Simulation summary

Cs₃CdIn₃Br₈ (R-3m) was studied in r2SCAN+rVV10, where its nearest-neighbour bond length d(Cd–Br) equals 2.82 Å, its nearest-neighbour bond length d(In–Br) equals 3.29 Å and its nearest-neighbour bond length d(Cs–Br) equals 3.52 Å.
Within r2SCAN+rVV10, C14H20AuNS (P-1) is found to have a nearest-neighbour bond length d(H–C) of 1.08 Å, a nearest-neighbour bond length d(N–C) of 1.16 Å, a minimum C–C interatomic distance of 1.39 Å, a nearest-neighbour bond length d(C–S) of 1.77 Å and a nearest-neighbour bond length d(Au–C) of 1.95 Å.
EuAu₂Cl₈ (I422) was studied in r2SCAN+rVV10, where its nearest-neighbour bond length d(Au–Cl) equals 2.33 Å and its nearest-neighbour bond length d(Eu–Cl) equals 2.91 Å.
Within r2SCAN+rVV10, Ba₂MgAs₂ (P2₁/c) is found to have a nearest-neighbour bond length d(Mg–As) of 2.68 Å and a nearest-neighbour bond length d(Ba–As) of 3.26 Å.
Ba2CaAl2Sb4 (C2/m) was studied in r2SCAN+rVV10, where its nearest-neighbour bond length d(Al–Sb) equals 2.61 Å, its nearest-neighbour bond length d(Ca–Sb) equals 3.15 Å and its nearest-neighbour bond length d(Ba–Sb) equals 3.52 Å.
Hf3Fe2Co (P4/mmm) was studied in r2SCAN, where its nearest-neighbour bond length d(Hf–Fe) equals 2.71 Å and its nearest-neighbour bond length d(Hf–Co) equals 2.74 Å.
Ag2BiAuCl6 (P1) was studied in r2SCAN+rVV10, where its nearest-neighbour bond length d(Au–Cl) equals 2.30 Å, its nearest-neighbour bond length d(Ag–Cl) equals 2.50 Å and its nearest-neighbour bond length d(Bi–Cl) equals 2.63 Å.
Within r2SCAN+rVV10, RbAs (P212121) is found to have a minimum As–As interatomic distance of 2.48 Å and a nearest-neighbour bond length d(Rb–As) of 3.40 Å.
Within r2SCAN, Ti₈C₃ON₄ (R-3m) is found to have a nearest-neighbour bond length d(Ti–N) of 2.08 Å, a nearest-neighbour bond length d(Ti–C) of 2.12 Å and a nearest-neighbour bond length d(Ti–O) of 2.19 Å.
Within r2SCAN, Nb₂IrB₂ (P4/mbm) is found to have a minimum B–B interatomic distance of 1.87 Å, a nearest-neighbour bond length d(Ir–B) of 2.30 Å and a nearest-neighbour bond length d(Nb–B) of 2.49 Å.
VNiPt₂ (I4/mmm) was studied in r2SCAN, where its nearest-neighbour bond length d(Ni–Pt) equals 2.66 Å and its nearest-neighbour bond length d(V–Pt) equals 2.66 Å.
La₂Zn₅Si (Cmcm) was studied in r2SCAN, where its nearest-neighbour bond length d(Zn–Si) equals 2.47 Å, its minimum Zn–Zn interatomic distance equals 2.52 Å and its nearest-neighbour bond length d(La–Zn) equals 3.12 Å.
PmN (Fm-3m) was studied in r2SCAN, where its nearest-neighbour bond length d(Pm–N) equals 2.55 Å.
TaFe4Pt (F-43m) was studied in r2SCAN, where its minimum Fe–Fe interatomic distance equals 2.38 Å, its nearest-neighbour bond length d(Fe–Pt) equals 2.81 Å and its nearest-neighbour bond length d(Ta–Fe) equals 2.81 Å.
C6H18MgN4O12S2 (P-1) was studied in r2SCAN+rVV10, where its nearest-neighbour bond length d(Mg–O) equals 2.04 Å.
Within r2SCAN+rVV10, C7H6N4O2 (P21/c) is found to have a nearest-neighbour bond length d(H–N) of 1.03 Å, a nearest-neighbour bond length d(C–H) of 1.08 Å, a nearest-neighbour bond length d(C–O) of 1.22 Å and a nearest-neighbour bond length d(C–N) of 1.32 Å.